| compound | symmetry | case | theory | remark | result |
|---|---|---|---|---|---|
| RuAl(110) surface carrying 1.0 Cl atoms per nm² on its terrace | - | etch step *Al + *Cl → AlCl(g) (the Al is an adatom, and takes Cl from the terrace), surface area of 1.00 nm² per cell | r²SCAN+rVV10 | r2SCAN+rVV10's magnetism here may be an artefact | ZPE correction to Ea -0.02 eV; zero-point correction to the reaction energy to the separated products -0.05 eV |
| bare Ru(0001) | - | reaction [C4H9S]* + HfCp(NMe2)3 → NMe2* + [C4H9S]Hf(C5H5)(NMe2)2 (HfCp(NMe2)3 = (cyclopentadienyl)tris(dimethylamido)hafnium) at a full inhibitor layer of butanethiol (bound by BuSH → C4H9S* + ½ H2; 5.7 per nm²), less one molecule per cell,, 1.57 nm² cell | optB88-vdW//r²SCAN+rVV10 | not checked against measurements; from a constrained structure, not a true saddle | TS energy relative to separated reactants 4.16 eV; activation energy from the adsorbed state 5.08 eV |
| diamond cubic Si | - | Asᵢ, total magnetic moment 0 μB for q = +3 and 1 μB for q = +2 | HISS | the same atoms are lower as another defect; it has rearranged away from the named sites; one charge is never the lowest (negative U); one vibration describes it poorly; such values missed their lab check | Huang–Rhys factor for lattice relaxation after the charge-state change +2 → +3, evaluated in charge state +3 38; energy of the effective phonon mode at charge +3, 1D configuration coordinate for the +3/+2 transition 29 meV; Huang–Rhys factor for lattice relaxation after the charge-state change +3 → +2, evaluated in charge state +2 7.0; energy of the effective phonon mode at charge +2, 1D configuration coordinate for the +3/+2 transition 17 meV |
| In-Ga-Zn oxide (amorphous, 1:3:2 metal atomic ratio) | - | In atom (bonded to 5 O; 2.67 Å from the defect) at interstitial H (charge +1; as a hydroxyl; nearest metals Ga at 2.4 Å, In at 2.7 Å, In at 2.7 Å, Ga at 3.0 Å and Zn at 3.3 Å) | LAK on r²SCAN geometries | such values missed their lab check, which had only other elements; a learned potential made the glass; the sign means little, as η is near 1 | ¹¹⁵In nuclear quadrupole coupling constant (C_Q) -168 MHz |
| monoclinic (P21/c) HfO2 | - | clamped to the polar phase's (001) plane at 0% biaxial strain, in its own lowest orientation | r²SCAN+rVV10 | not checked against measurements | relative energy (polar Pca2_1 film = 0) -38.9 meV per formula unit |
| a-InGaZnO₄ obtained at a quenching rate of 3 K ps⁻¹ | - | O atom (neighbours Ga at 1.80 Å (which has 4 O), Zn at 1.94 Å (4 O), Zn at 1.95 Å (4 O)), sample 1, generated by quenching, no defect introduced, smeared by 1 eV, energy axis anchored to the peak position measured for ZnO | r²SCAN with a full core hole | such values missed their lab check; a learned potential made the glass | photon energy at which the O K-edge absorption cross section first reaches 0.25 Mb 532.25 eV; centre of gravity of the oxygen K-edge X-ray absorption spectrum over 528–548 eV 538.68 eV; O K-edge XANES peak energy (peak 1 of 3) 534.2 eV; hν at the 2nd of 3 O K-edge absorption maxima 536.5 eV; E_peak (O K-edge absorption, peak 3 of 3) 545.0 eV |
| Co | Fm-3m | free-standing 0.73 nm thick (110) film, 6 atomic layers | PBEsol | this method missed its lab check on elements' work functions | electron work function 4.49 eV |
| a shorted capacitor of polar (Pca21) Hf0.5Zr0.5O2 (001) between W(110) electrodes | - | 8 cation planes thick, ordered alloy, bcc W strained to fit the film, abrupt single-domain model, polarization counted from cubic fluorite, with 1/2 N added for each outermost cation at its top interface, polarized away from the top interface | PBEsol on r²SCAN+rVV10 geometries | not checked against measurements | electron barrier shift ΔΦe at the upper interface (nonstoichiometric minus stoichiometric) 0.16 eV |
| the reaction cyclo[CH(SiCl)CHCHCHCH]* → (Cp)* + SiCl* on Si-terminated TiSi(210) (axes b < c < a) | - | - | optB88-vdW//rev-vdW-DF2 | the same calculation in rev-vdW-DF2 missed its lab check; the saddle has no imaginary mode on a rigid slab | ETS − EIS, with the adsorbed reactant as initial state 0.47 eV |
| R-type (parallel) bilayer InSe with the stacking sequence AbbA BccB | - | biaxial strain of +2%, stacking sequence read from the bottom up, capital letters denote anions | optB86b-vdW | not checked against measurements | potential step (top vacuum minus bottom vacuum) 2.4 mV; rigid-layer shear mode frequency 13.7 cm-1; wavenumber of the rigid-layer breathing mode 23.5 cm-1; average electrostatic potential at the top-layer atoms relative to the bottom-layer atoms 1.1 mV |
| Ir(111)-(2×2) with 0.25 ML of O in fcc sites | - | Pt atom (in C9H15Pt; bonded to 8 C) of the adsorbed product of the step Pt(MeCp)Me3 → C9H15Pt* + H* (Pt(MeCp)Me3 dissociates at a C-H bond of the ring's methyl), areal coverage of 0.98 per square nanometer | RPBE ΔSCF on r²SCAN+rVV10 geometries | its lab check passed, but had no case like this; its calibration, in a metal, may not carry over; the product may have lower forms; less sure for a transition metal in a compound | Pt 4f7/2 core-level binding energy relative to EF (calibrated against one experimental peak) 73.17 eV |
| pristine NiAl (110) facet | - | C atom (bonded to 3 H and C; one of 3 alike) of intact adsorbed GaEt3, areal coverage of 1.08 per square nanometer | r²SCAN ΔSCF on r²SCAN+rVV10 geometries | its lab check passed, but had no case like this; at best metastable, as a reacted form is lower | C 1s core-level binding energy relative to EF (calibrated against one experimental peak) 284.26 eV |
| amorphous InZnO_x (In/Zn = 5/1) | - | O atom (bonded to 4 In at 2.12 to 2.29 Å), quenched structure 1, no defects | HSE06 on r²SCAN geometries | such values missed their lab check; a learned potential made the glass | ¹⁷O NMR quadrupolar coupling parameter C_Q 2.29 MHz |
| cluster of 3 iridium atoms on the (101) face of α-cristobalite SiO₂ bearing 4.9 silicon-hydrogen bonds per square nanometer | - | lowest-energy structure found, surface reactions included | rev-vdW-DF2 | the same calculation in r2SCAN+rVV10 missed its lab check; it reacts with the surface, and a lower structure may well be missing | formation energy per atom relative to the bulk metal 2.48 eV; mean adsorption energy per atom relative to free atoms (positive = exothermic) 5.23 eV |
| the gas-phase reaction Pd(MeCp)(allyl) → Pd(allyl) + MeCp | - | - | a collision-limit estimate on ωB97M-V//PBE0-D3(BJ) | not checked against measurements; unsure, as CCSD(T) disagrees | maximum possible log10 k∞ at 200 °C, k∞ in s⁻¹ -11.6; maximum possible log10 k∞ at 300 °C, k∞ in s⁻¹ -6.0; maximum possible log10 k∞ at 400 °C, k∞ in s⁻¹ -2.0 |
| BH* → B* + H* on B-precovered Mo(110) (23.2 B atoms/nm²) | - | in-plane cell area 1.12 nm² | rev-vdW-DF2 | this method missed its lab check on clean surfaces' barriers | ETS − EIS, with the adsorbed reactant as initial state 0.07 eV; reverse barrier referenced to the products adsorbed separately 0.54 eV; transition-state destabilization relative to the clean surface, both energies referenced to the gas (positive = less stable) -0.77 eV |
| zinc-blende InP | F-43m, No. 216 | Ge_P, lowest-energy configuration for each charge state | HSE06 | - | lowest principal elastic dipole moment at charge 0 (positive sign: defect expands the lattice) 0.0 eV; intermediate eigenvalue of the elastic dipole tensor in charge state 0 (positive for lattice expansion) 5.1 eV; largest eigenvalue of the defect force-dipole tensor at charge 0 (positive when the defect expands the lattice) 5.1 eV |
| amorphous Al₂O₃ with 7.2 OH/nm² | - | inhibitor layer of 1,2-ethanedithiol (bound by ethanedithiol + OH* → C2H5S2* + H2O), A = 1.11 nm² per cell | r²SCAN+rVV10 | this method missed its lab check on layers' densities and losses; one patch of a glass that a learned potential made; the slab has a lower form | reaction energy per added molecule from 0 to 0.9 per nm² -0.20 eV; reaction energy per added molecule from 0.9 to 1.8 per nm² -0.36 eV |
| beta-Ga₂O₃ | C2/m, No. 12 | Ge_Ga–V_Ga pair, lowest-energy configuration for each charge state | HSE06 | not checked against measurements | lowest eigenvalue of the elastic dipole tensor in charge state -2, with the Fermi level at the VBM (positive for lattice expansion) -13.5 eV; P2 (principal elastic dipole components ordered P1 ≤ P2 ≤ P3, positive = expansive), q = -2, EF = E_VBM 4.8 eV; P1 in the -2 charge state for EF = Ev (elastic dipole principal values ordered P1 ≥ P2 ≥ P3, positive for dilatation of the crystal) 6.8 eV |
| β-N₄Si₃ | - | C_Si, charge state -2, off-center C, free-carrier scattering neglected, defect concentration 1×10²⁰ cm⁻³, directionally averaged | r²SCAN + T-matrix and Boltzmann transport | this method missed its lab check on dopants that give free carriers; this method makes the pure crystal's conductivity far too high | lattice thermal conductivity κL at 300 K in the mass-only approximation for defect scattering 184 W/(m K) |
| B2 CuSc | - | - | PBEsol | not checked against measurements | SF, summed over both spins 32.1 Å⁻²; mean Fermi velocity vF 5.35 ×10⁵ m/s; Fermi-level DOS per atom 0.628 states/(eV atom) |
| gaseous (CH3)2CHNNNC(CH3)2 | - | - | ωB97M-V//ωB97X-D3(BJ) | not checked against measurements | EA (adiabatic) 0.10 eV |
| h-BN | P63/mmc | vacancy of B next to a vacancy of N, at the measured lattice, charge -1, spin 1/2, about C2v symmetry, nucleus: B with 3 N at 1.44 to 1.47 Å, 3.81 Å from the atom with the most spin, mean of 2 alike | PBEsol on HSE06 geometries | - | isotropic ¹¹B hyperfine coupling constant 6.60 MHz; b(¹¹B) (A∥ = a + 2b) 0.77 MHz; ¹¹B quadrupolar coupling constant CQ 3.39 MHz; net spin within the atom's Voronoi cell 0.004 electrons |
| amorphous TiO₂ with 4.1 OH/nm² | - | reaction O-H* + Mo(NtBu)2(NMe2)2 → O-Mo(NtBu)2(NMe2)* + HNMe2 (Mo(NtBu)2(NMe2)2 = bis(tert-butylimido)bis(dimethylamido)molybdenum), 1.46 nm² periodic slab, gas held at 10 Pa | transition-state theory on optB88-vdW//r²SCAN+rVV10 | r2SCAN+rVV10 missed its lab check on sticking probabilities; a lower path may exist; one patch of a glass that a learned potential made; with estimated vibrations | log10 of the net rate per site in s⁻¹ at 150 °C, ignoring competing reactions 4.2; log10 of the net rate per site in s⁻¹ at 250 °C, ignoring competing reactions 4.1; log10 of the net rate per site in s⁻¹ at 350 °C, ignoring competing reactions 4.0; log10 of the net rate per site in s⁻¹ at 450 °C, ignoring competing reactions 3.6 |